First-principles data

[AM05] V₂AlGaO₆ (R3) (remark: doubtful: it includes the strain energy of another functional's geometry): mixing energy relative to VAlO₃ and VGaO₃ in the R3̄ structure = 2.771 meV per atom